Task: estimate the PBEsol result for the Si(001) slab with an extra 3 Ge (model 434241).
Answer: energy relative to the starting structure -0.74 eV

Task: estimate the DFT-r2SCAN result for HfO2: polar orthorhombic HfO2 with 1 O and 2 Ti added, and 2 Hf removed, in charge state −2, structure 93fdd1.
Answer: energy relative to the starting structure -0.34 eV

Task: estimate the PBEsol result for SiC: 4H-SiC with 2 O and 1 H added, structure 729761.
Answer: energy relative to the starting structure -3.42 eV

Task: estimate the PBEsol result for slab model 322842 of TiN(001) with 1 extra N, 1 extra O and 2 extra H.
Answer: energy relative to the starting structure -4.51 eV

Q: What does PBEsol give for GaN: GaN with 3 N removed, in charge state +2, structure 29d773?
A: The energy relative to the starting structure is -0.37 eV.

Task: estimate the DFT-r2SCAN result for MoS2: monolayer MoS2 with 2 Mo and 1 Pd added, structure b6acae.
Answer: energy relative to the starting structure -0.24 eV

Q: What does DFT-r2SCAN give for Ge: germanium with 1 O, 2 P and 1 H added, and 2 Ge removed, in charge state +1, structure be936c?
A: The energy relative to the starting structure is 0.44 eV.

Task: estimate the PBEsol result for ZrO2: monoclinic ZrO2 with 2 H added, structure f25f1d.
Answer: energy relative to the starting structure -0.37 eV

Q: What does PBEsol give for SiO2: α-quartz with 1 B, 1 Na and 1 H added, and 1 O removed, in charge state +2, structure e2ba7c?
A: The energy relative to the starting structure is 1.15 eV.

Q: What does PBEsol give for C: diamond with 1 N, 2 Si and 1 H added, and 4 C removed, in charge state −1, structure 6617fa?
A: The energy relative to the starting structure is 0.24 eV.

Q: What does PBEsol give for the Ru(0001) slab with an extra 4 N (model 275669)?
A: The energy relative to the starting structure is -2.96 eV.